DFT results

r2SCAN+rVV10 predicts that Li2InBi (Fm-3m) has a magnetic moment of 0.0 μB/atom.

r2SCAN predicts that MgZnCl4 (P21/c) has a bulk modulus of 17 GPa.

r2SCAN predicts that the (332) surface of Nb2Ni (I4/mcm) (no spin) has a surface energy of 2.5 J/m2.

PBEsol predicts that Cr4AlB4 (Immm) has a density of 5.87 g/cm³, an energy above competing phases of -8 meV/atom and a states at Fermi level of 0.38 per eV per atom.

r2SCAN predicts that MgTaN2 (R-3m) has a width of the clear window above the lowest plasmon of 0.45 eV, a width of the hyperbolic range of photon energy of 1.03 eV, a chroma C* of 46, a lightness L* of 58, a redness a* of 45 and a yellowness b* of 10.

r2SCAN+U gives BeTi2B2O8 (I-42m) a density of 3.89 g/cm³ and an energy above competing phases of 68 meV/atom.

r2SCAN+rVV10 predicts that the (10-11) surface of Na9RhSi6O18 (R3) has a surface energy of 0.9 J/m2.

r2SCAN gives MoON (I4_1md) a density of 5.53 g/cm³, an energy above competing phases of 206 meV/atom, a cohesive energy of 5.49 eV/atom and a states at Fermi level of 0.36 per eV per atom.

strained cells' stresses (r2SCAN) predicts that TiFeIrAl (F-43m) (temperature: 300, bands: hse06, carriers: electrons, doping: 19) has a longitudinal modulus, as AMSET was given it of 424 GPa.

r2SCAN predicts that the (100) surface of Lu4C3 (I-43d) has a work function of 3.1 eV.

time-dependent r2SCAN predicts that Re6OsIr (P-3m1) has a main peak of electron energy loss by TDDFT of 29.3 eV.

r2SCAN predicts that the (112) surface of calcium metavanadate (I4mm) (remark: may be polar) has a surface energy of 1.3 J/m2.

Boltzmann equation in the hybrid HSE06 gives 2H-YCuO2 (P6_3/mmc) (temperature: 300) a mean lattice thermal conductivity in HSE06 at 300 K of 28.1 W/(m K), a lattice thermal conductivity in its worst direction at 300 K by the Boltzmann equation in HSE06 of 23.32 W/(m K), a ratio of the best direction's lattice thermal conductivity to the worst's at 300 K by the Boltzmann equation in HSE06 of 1.61, a mean width of the phonons, as a share of their frequency, at 300 K by the Boltzmann equation in HSE06 of 1.53 % and a share of the lattice thermal conductivity that is tunnelling between modes at 300 K by the Boltzmann equation in HSE06 of 0.48 %.

r2SCAN+U predicts that HfV2O6 (C2/m) (remark: without scattering by spins) has a lattice thermal conductivity along a at 300 K by the Boltzmann equation in r2SCAN+U of 5.32 W/(m K), a lattice thermal conductivity along b at 300 K by the Boltzmann equation in r2SCAN+U of 8.85 W/(m K), a lattice thermal conductivity along c at 300 K by the Boltzmann equation in r2SCAN+U of 7.16 W/(m K), a lattice thermal conductivity in its best direction at 300 K by the Boltzmann equation in r2SCAN+U of 8.85 W/(m K) and a mean lattice thermal conductivity with one isotope of each element at 300 K by the Boltzmann equation in r2SCAN+U of 7.03 W/(m K).

r2SCAN predicts that CdZnSi2P4 (I-4) (carriers: holes, per-atom: 0.1) has a logarithmic mean energy of the phonons that couple with 0.1 holes per atom in r2SCAN of 19.2 meV.

r2SCAN+rVV10 gives Ga4SnGeTe2 (I-42m) a shear modulus of 31 GPa and a Young's modulus of 77 GPa.

Boltzmann equation in r2SCAN+U gives MgNiO2 (R-3m) (temperature: 300, grain: 20) a mean width of the phonons, as a share of their frequency, at 300 K by the Boltzmann equation in r2SCAN+U of 1.07 % and a share of the lattice thermal conductivity that is tunnelling between modes at 300 K by the Boltzmann equation in r2SCAN+U of 0.99 %.

r2SCAN gives BeWO4 (I41/amd) a bulk modulus of 284 GPa.

PBEsol, with HSE06's band energies predicts that chalcopyrite copper gallium sulfide (carriers: both) has an acoustic phonons' share of the electrons' resistance, to the nearest 5% of 0.00 %, an electrons' density-of-states mass on HSE06's bands of 0.20 mₑ, a hole mobility from full matrix elements, along the best axis of 140 cm²/(V s), a hole mobility in the basal plane, where the crystal is tetragonal, trigonal or hexagonal of 84 cm²/(V s), a hole mobility along c, where the crystal is tetragonal, trigonal or hexagonal of 140 cm²/(V s) and a weighted hole mobility, the mobility times the density-of-states mass to the power 3/2 of 79 cm²/(V s).

r2SCAN+rVV10 predicts that Bi2Ge3Te6 (R-3m) has a lowest optical vibration of -72 cm⁻¹ and a highest vibration at Γ, with the longitudinal shift of 160 cm⁻¹.

HSE06, on the structure from r2SCAN+D4 predicts that silicon diiodide (R-3m) has an electronic permittivity in HSE06 of 7.37.

r2SCAN predicts that cubic double perovskite strontium aluminum niobate has a density of 5.50 g/cm³, an energy above competing phases of -47 meV/atom and a cohesive energy of 6.36 eV/atom.

r2SCAN+rVV10 gives the (100) surface of In2TiSe5 (P-1) a surface energy of 0.4 J/m2.

r2SCAN, averaged at 300 K, over all directions gives NH4GeBO4 (Pna2_1) a mean hole mass of 11.02 mₑ.